{"formula": "Sr₄P₂ClBr", "sg": "P2/m", "xc": "HSE06", "mean distance from P to its 6 nearest neighbours [Å]": 2.994}
{"formula": "Pd₈Bi₃P", "sg": "Cm", "xc": "r2SCAN", "mean distance from P to its 6 nearest neighbours [Å]": 2.461, "mean distance from Bi to its 6 nearest neighbours [Å]": 2.797}